When the B(1s) photoemission peak of calcite-type iron borate (reference: ZrB2, in space group 191) is calculated with r²SCAN, the BE relative to the VBM is 189.05 eV, the core-level binding energy shift is 1.15 eV, the initial-state core-level shift is -1.06 eV and the relaxation contribution to the binding energy shift is 2.21 eV.

When SrCu3Mn4O12 [Im-3] is calculated with r²SCAN+U, the average phonon frequency ⟨ω⟩ is 376 cm⁻¹, the Debye temperature θ_D from the average phonon frequency is 722 K, the largest phonon DOS gap is 24 cm⁻¹, the zero-point vibrational energy (ZPVE) is 70.0 meV per atom and the constant-volume specific heat capacity at 298 K is 0.543 J/(g K).

When yttrium borate (YBO3) [R-3c, rhombohedral] (at a temperature of 300 K) is calculated with r²SCAN, the lattice thermal conductivity κ_L in the a direction is 6.5 W/(m·K), the κ_ph ∥ b is 6.5 W/(m·K) and the c-axis phonon thermal conductivity k_ph is 6.5 W/(m·K).

When electrons in the conduction band of Al2MgSe2Te2 [C2, monoclinic] is calculated with HSE06 + spin-orbit coupling, the peak τ-scaled power factor σS²/τ at 300 K under the constraint abs(S) ≥ 100 μV K⁻¹ is 2.4 ×10¹⁰ W/(m K² s), the peak τ-scaled power factor σS²/τ at 600 K under the constraint abs(S) ≥ 100 μV K⁻¹ is 8.4 ×10¹⁰ W/(m K² s) and the peak τ-scaled power factor σS²/τ at 900 K under the constraint abs(S) ≥ 100 μV K⁻¹ is 40 ×10¹⁰ W/(m K² s).